With r²SCAN+rVV10, we obtain for the reaction Mg(C5H5)2(g) → MgC5H5* + C5H5* (dissociative adsorption; MgC5H5 goes to the N atom and C5H5 to the In atom) at two bonded surface atoms (bare In and bare N) on InN(10-10) surface without adsorbates (1.61 nm² supercell) (remark: this method missed its lab check on barriers; a higher saddle may lie on the way; the saddle covers only a later part of the step; the saddle may be that of another motion) a reaction barrier starting from an intermediate, E_act of 0.90 eV, an apparent activation energy (TS relative to the separated reactants) of -2.59 eV and an activation energy of the reverse reaction starting from an intermediate of 0.11 eV. With DD-PBE0 on HSE06 geometries, we obtain for the point defect Al_Hf in ordered Hf0.5Zr0.5O2 (space group Pc) (polar orthorhombic phase, Hf and Zr in alternate (001) planes, charge +1, spin 1, about C1 symmetry, nucleus: O with 1 Al at 1.94 Å, 1 Zr at 2.41 Å and 1 Hf at 2.57 Å, with the most spin) (remark: a lower, rearranged state exists) an isotropic part of the ¹⁷O hyperfine tensor of -25.5 MHz, an anisotropic part b of the ¹⁷O hyperfine interaction (A∥ = a_iso + 2b) of -63.3 MHz, a ¹⁷O quadrupolar coupling constant C_Q of -13.8 MHz and a site spin magnetisation (Voronoi-cell integration) of 0.883 electrons. Calculations on adsorbed SiHCl3 on Si-terminated NbSi2(10-12) with rev-vdW-DF2 (remark: some starts fell apart, so it may be short-lived) yield a max. Cl-Si bond length (adsorbate) of 2.05 Å and an intramolecular Si–H bond length of the adsorbed species of 1.48 Å. With rev-vdW-DF2, we obtain for Pt in place of one Si atom 2.6 Å below the Si-terminated MnP-type RhSi(011) surface (axes b < a < c) a height h of Pt above the top atoms of the bare surface of -2.27 Å, a displacement Δr of Pt from its nominal lattice site of 0.32 Å, a nearest Pt–Si separation of 2.46 Å, a nearest Pt–Rh separation of 2.63 Å, an atoms-in-molecules (AIM) charge of platinum of -0.66 e and a maximum relaxation distance of any host atom of 0.58 Å. Calculations on the second transition state in the aqueous cleavage of the Si-N bond of Si(NH2)2-NH in the ring Si(NH2)2NH(SiH2NH)2 (a cluster model of silicon nitride) by H3PO4 (3 further explicit waters, etchant at 1 mol/L, associative path; at this point: H transfer) with B3LYP-D4/C-PCM yield a length of the Si–N bond to the leaving group of 1.810 Å and a modulus of the imaginary frequency ω_i of 700 cm⁻¹. With ωB97M-V//ωB97X-D3(BJ), we obtain for gaseous ZrF4(OH2) (name: aquatetrafluorozirconium) (remark: not checked against measurements; probably too low, as the hole spreads too widely) an IP_vert of 13.79 eV. With transition-state theory on r²SCAN+rVV10 (no better than guessing on published processes), we obtain for the initial uptake of tricarbonyl(trimethylenemethane)ruthenium after the inhibitor (dimethylamino)trimethylsilane (100 Pa; a layer with a one-molecule gap in each cell wherever it stays) on disordered RuO2 layer on Ru(0001), with 3.8 OH per nm² (a model of ruthenium's native oxide) versus amorphous SiO2 with 4.1 OH per nm² (P_prec = 10 Pa) (remark: this method missed its lab check on sticking probabilities; first steps on ideal surfaces, not a film's selectivity; one patch of a glass that a learned potential made; the limits are for a further step that takes 1 s or no time; the reference surface relaxed to a lower form; the slab has a lower form; this approach missed its lab check on selectivity; uptake on SiO2 is rough; uptake on oxidised Ru is rough) a lower bound of log10 of the oxidized-Ru-to-SiO2 uptake-rate ratio at 250 °C of 6.6 and a log10(r_ox-Ru/r_SiO2) upper bound (250 °C) of 8.4. Calculations on V_O + F near the interface of a-Al2O3 on a-In3GaZn2O8 (distance from interface 2 into the amorphous Al2O3: 0.4 Å) with HSE06 (remark: one site in one model) yield a total spin magnetic moment (q = +1) of 0.00 Bohr magnetons, a shortest interatomic distance from the F atom to a bonded neighbour, Al, charge state +1 of 1.703 Å and an IAO partial charge on F (charge state +1) of -0.51 e. Calculations on an O atom (bonded to 2 In and 1 Ga; 3.51 Å from the defect) at an O vacancy holding one H (charge +1; as H on metal; the missing O was bonded to 3 In; nearest metals In at 2.1 Å, In at 2.1 Å, In at 2.1 Å, Ga at 3.5 Å and In at 3.8 Å) in amorphous indium gallium zinc oxide with an atomic ratio of In:Ga:Zn = 3:1:1 with LAK on r²SCAN geometries (remark: such values missed their lab check; a learned potential made the glass) yield an electric quadrupole coupling constant C_Q of the O-17 nucleus of 3.94 MHz. Calculations on the gas-phase reaction RhCp(CO)(NMe3) → RhCp(NMe3) + CO with PBE0-D3(BJ) yield a Rh-C bond distance to the departing ligand in the reactant complex of 1.804 Å, a Σ(Wiberg-Mayer bond orders) to the leaving ligand of 1.25, a relaxed force constant of the dissociating bond of 380 N/m, a QTAIM charge of the leaving ligand in the reactant of -0.27 e and an unrelaxed electronic dissociation energy of 258 kJ/mol. Calculations on a Cl atom (in Cl5Si2; bonded to Si; one of 5 alike) of reacted Si2Cl6 (split into Cl5Si2 (on O) and Cl (on Si)) on dried amorphous SiO2, with strained, exposed Si and 1.4 free OH per nm² (coverage 0.69 per nm²) with HSE06 ΔSCF on r²SCAN+rVV10 geometries (remark: not checked against measurements; one small patch, and a learned potential made the glass; the surface is metastable, as it has a lower form; other products may be lower) yield a Cl 2p3/2 binding energy shift relative to Cl bonded to Si in gas-phase Si2Cl6 of -0.58 eV. Calculations on an In atom (bonded to 5 O; 3.96 Å from the defect) at an O vacancy holding one H (charge +1; as H on metal; the missing O was bonded to 1 In and 2 Zn; nearest metals Zn at 1.5 Å, Zn at 1.6 Å, In at 2.5 Å, Ga at 2.9 Å and Zn at 3.4 Å) in low-density amorphous InGaZnO4 (5.53 g/cm³) with r2SCAN (remark: not checked against measurements; a learned potential made the glass; without the cell's charged background, about 0.2 eV higher per unit of positive charge; with the core hole its sign may differ) yield an initial-state ΔBE(In 1s) vs. the In mean in the defect-free film of 0.15 eV and an In 1s binding energy shift in the initial-state approximation, relative to the same atom without the defect of -0.06 eV. Calculations on an isolated neutral Ru–Ir atom pair (head-on impact, CM-frame energies, lowest electronic state obtained) with scalar-relativistic Hartree-Fock (remark: not checked against measurements; lacks spin-orbit coupling, which matters here) yield a minimum internuclear distance at a collision energy of 3 eV of 1.965 Å, a minimum internuclear distance at a collision energy of 10 eV of 1.681 Å, a minimum internuclear distance at a collision energy of 30 eV of 1.422 Å and a minimum internuclear distance at a collision energy of 100 eV of 1.179 Å. With harmonic transition-state theory on rev-vdW-DF2, we obtain for the reaction Ru(acac)2(CO)2* → Ru(CH3C(O)CHC(CH2)O)(acac)(CO)2* + H* on Ru(0001) (acac: acetylacetonate) (remark: this method missed its lab check on barriers) a log10(k_f/s⁻¹) at 200 °C of 13.0, a log10(k_f/s⁻¹) at 300 °C of 13.1, a log10(k_f/s⁻¹) at 400 °C of 13.1, a log10 of the reverse reaction rate per site in s⁻¹ at unit coverages and 300 °C of -2.1 and a log10 of the reactive sticking coefficient at 300 °C of 0.0. Calculations on a slab of hexagonal wurtzite Ga0.67Sc0.33N(0001) in contact on both sides with the N-terminated surface of short-circuited MoN(0001) electrodes (8 cation layers, cation-ordered alloy with the minority species in zigzag chains, NiAs-structured MoN strained into lattice match with the film, sharp-interface monodomain model) with r²SCAN+rVV10 (remark: not checked against measurements) yield a bulk ⟨Δz⟩ (mean out-of-plane polar cation–anion offset) of 0.58 Å. With ωB97M-V//r²SCAN+rVV10, we obtain for the reaction O-H* + ZnEt2 → O-ZnEt* + C2H6 (ZnEt2 = diethylzinc) on amorphous Al2O3 with 7.2 OH per nm² (1.11 nm² cell) (remark: not checked against measurements; one patch of a glass that a learned potential made; the slab has a lower form) a reaction energy to the adsorbed products, relative to the separated reactants of -2.34 eV, a reaction energy from the separated reactants to the separated products of -2.00 eV and a reaction energy for desorption of the gaseous product of 0.33 eV. With rev-vdW-DF2, we obtain for the reaction CH2C* → CHC* + H* on Hf/N-terminated HfN(100) (remark: the program warned about an electronic state) a length of the breaking C-H bond in the transition state of 1.73 Å, a magnitude of the TS imaginary frequency with the slab atoms held fixed of 562 cm⁻¹, a net adsorbate charge at the transition state from Bader analysis of -1.20 e and a ΔZPE‡ (forward) of -0.11 eV. Calculations on an isolated slab with 2 metal-atom layers built from bulk ferroelectric Pca21 HfO2 in the (100) orientation (c-axis polarization, 2 H2O added to each side of the slab, in-plane cell area 25 Å²) with r²SCAN+rVV10 (remark: not checked against measurements) yield an effective coordination number (ECoN) of cation layer 1, counted from the surface (average of the two surfaces) of 6.5. With PBEsol, we obtain for Si substituting for Al at the metastable form of the coincidence interface of IrAl(110) with O-terminated α-quartz SiO2(0001) (one impurity atom per 1.27 nm², near-coincidence match of 10:6 surface cells, in-plane rotation 0°, misfit accommodated by straining SiO2 1.4% and -0.6%) (remark: not checked against measurements; an idealized interface, with no sites tried inside the SiO2; the partner has distorted; the clean interface may be only metastable) a solute binding energy at the most stable site relative to a substitutional site in bulk IrAl, negative if bound of -1.24 eV. Calculations on a random bcc W0.917Ti0.083 alloy with r2SCAN yield an a-axis length of 3.166 Å, a mean Ti-Ti bond length of 2.778 Å, a mean nearest-neighbour Ti-W distance of 2.751 Å and a mean W-W bond length of 2.740 Å. Calculations on an As_2O≡Ga• centre near the interface of Al2O3 on Ga-terminated GaAs(001) (0.8 Å into the GaAs from interface 1, the upper cation-terminated (001) face of GaAs against Al2O3, total charge 0, reaction: Ga-H → H in one of that atom's back bonds) with HISS + transition-state theory with a kT/h prefactor (remark: one path at one site in one model; not checked against measurements) yield a log10 of the ZPE-corrected forward rate constant in s⁻¹ at 125 °C of -13.0, a log10 of the ZPE-corrected forward rate constant in s⁻¹ at 400 °C of -2.2, a log10(k_reverse [s⁻¹]) at 125 °C, incl. ZPE of 8.7 and a log10(k_reverse [s⁻¹]) at 400 °C, incl. ZPE of 10.6. With HSE06+rVV10 on r²SCAN+rVV10 geometries, we obtain for a single Al atom on free-standing graphene with a single C vacancy (biaxial tension, 2%) (remark: not checked against measurements; leaving the opening costs more) a permeation barrier across the sheet, referenced to the landing site of 0.44 eV. Calculations on gaseous CuMe with PBE0-D3(BJ) yield a r(Cu-C) between the central atom and the ligand of 1.876 Å, an intrinsic atomic orbital charge on the central Cu of 0.33 e and a central-atom Cu charge from Bader charge analysis of 0.24 e. Calculations on an isolated neutral Ba–Lu atom pair (lowest-energy electronic solution found, vs. two non-interacting atoms) with scalar-relativistic PBE0 (remark: not checked against measurements) yield an interatomic potential energy U(r) at r = 0.4 Å of 8436.2 eV, an interatomic potential energy U(r) at r = 0.45 Å of 5805.0 eV, an interatomic potential energy U(r) at r = 0.5 Å of 4129.2 eV, an interatomic potential energy U(r) at r = 0.6 Å of 2243.7 eV, an interatomic potential energy U(r) at r = 0.7 Å of 1274.9 eV and an interatomic potential energy U(r) at r = 0.8 Å of 754.4 eV.